First-principles data

compound & space group & system & theory & remark & result \\
\hline
ScFeGe2 & Pbam & - & r2SCAN meta-GGA & - & density 6.50 g/cc; ΔE vs. competing phases 9 meV/atom; atomization energy per atom 4.59 eV per atom; DOS at the Fermi level 0.44 per eV per atom \\
tetragonal CsTa2O5F & P41212 & - & HSE06 hybrid DFT & - & calculated band gap Eg 5.60 eV \\
monoclinic SrLu2Hf4S12 & C2/m & - & r2SCAN+rVV10 & - & mean atomic volume 24.3 Å3/atom \\
Ni5O8 & R-3m & element: O, face: (0 0 1) & r2SCAN+U & - & surface V_O formation energy 0.92 eV \\
orthorhombic ScMoN2 & Pnma & no spin & r2SCAN meta-GGA & - & density 6.59 g/cc; atomization energy per atom 6.17 eV per atom; DOS at the Fermi level 0.061 per eV per atom \\
hexagonal Li2MgHf2N4 & P63/mmc & - & r2SCAN meta-GGA & - & net spin moment 0.00 μ_B/atom \\
monoclinic Ag7Bi8As9 & Pm & - & r2SCAN+rVV10 & - & calculated band gap Eg 0.00 eV \\
CsBa2Nb3O10 & P4/mmm & - & r2SCAN meta-GGA & - & hydrogenic donor binding energy 3.62 meV; donor Bohr radius 23.9 Å; effective static dielectric constant seen by a point charge 95.1 \\
rhombohedral KBa4Sr3Bi3Te3 & R3 & - & HSE06 hybrid DFT & - & calculated smallest direct gap 1.66 eV; calculated band gap in the presence of spin-orbit coupling 1.20 eV \\
Cd9In14GeS32 & R3m & - & r2SCAN meta-GGA & - & bulk modulus 72 GPa \\
cubic Sc6PtCd & F4132 & - & r2SCAN meta-GGA & - & bulk modulus 75 GPa \\
monoclinic Pt2GeSi & P21/m & - & DFT (PBEsol) & - & net spin moment 0.00 μ_B/atom \\
monoclinic NaLiNb2Te4 & C2/m & (101) surface & r2SCAN+rVV10 & - & electron work function 4.09 eV \\
Hf5Pd3 & P63/mcm & (0001) surface & r2SCAN meta-GGA & - & surface energy σ 1.73 J/m² \\
Bi2O3 & Pa-3 & ion: Cu, by: interstitial, directions: 1 & HSE06 (on a learned potential's structures, which DFT didn't relax again where its forces were small, with any size correction from that potential's own relaxations, and in HSE06's lattice) & here with no correction for the supercell's size & HSE06 diffusion barrier for interstitial copper along the most favourable path 0.86 eV \\
tetragonal Cu2Se & P43212 & (102) surface & r2SCAN meta-GGA & - & valence band maximum below the vacuum level 4.60 eV \\
orthorhombic LaGdUO6 & Imm2 & - & r2SCAN meta-GGA & the magnetic order is undecided & highest magnetic moment on any atom 6.87 μB; magnetization 0.00 T; lowest energy among non-FM spin configurations, referenced to FM 0.0 meV per magnetic atom \\
monoclinic YNb2C3 & C2/m & - & r2SCAN meta-GGA & 100% if the elements aren't told apart & area fraction of the dominant facet family in the Wulff shape 67 % \\
tetragonal TaIr2AlSb2 & I-42d & (102) surface & r2SCAN+rVV10 & - & surface energy σ 1.76 J/m² \\
Mo5Si3C & P63/mcm & face: (0 0 1) & r2SCAN, with faces that a learned potential relaxed and DFT didn't & - & E_f (5 nm NP, from slabs relaxed by MLIP, not DFT) -0.038 eV per atom \\
triclinic MgIn10SnTe12Se6 & P1 & interstitial Ag & r2SCAN+rVV10 & - & volume occupied by a single inserted Ag atom 23.7 Å^3; change in total magnetic moment of the cell on adding one Ag atom 0.00 μB \\
rhombohedral Pb3WN4 & R3m & - & HSE06 hybrid DFT & - & E_f 0.27 eV per atom \\
monoclinic KBa7V4O16TeI & Cm & (001) surface & r2SCAN meta-GGA & - & surface energy σ 0.10 J/m² \\
SrSiAs2 & I-42d & (110) surface & r2SCAN meta-GGA & - & surface energy σ 0.56 J/m² \\
hexagonal CaRh3Ga2 & P6/mmm & (30-31) surface & DFT (PBEsol) & - & surface energy σ 1.63 J/m² \\
monoclinic In2Si2O7 & P21/c & - & HSE06 hybrid DFT & - & calculated band gap Eg 4.65 eV \\
GdZn2RuN16H32Cl8 & P2/m & - & HSE06 hybrid DFT & - & calculated band gap Eg 0.81 eV \\
tetragonal Ti2Cu2GeSi & P4/nmm & (112) surface & r2SCAN meta-GGA & - & electron work function 4.70 eV \\
orthorhombic La2Au5Ge3 & Ibam & (101) surface & the study of adsorption in HSE06 (starting from r2SCAN's structures) & - & energy of oxygen adsorption with the Heyd–Scuseria–Ernzerhof (HSE06) functional -0.19 eV \\
Ca2CuO3 & Immm & - & r2SCAN meta-GGA & - & E_f -2.42 eV per atom \\
anatase-type ZrO2 & - & - & DD-r2SCANH with spin-orbit coupling & - & DD-r²SCANH direct–fundamental gap difference Eg,dir − Eg 0.22 eV \\
monoclinic Co4Sc3GaCr4O16 & P2 & (10-1) surface & r2SCAN meta-GGA & may be polar & surface energy σ 1.60 J/m² \\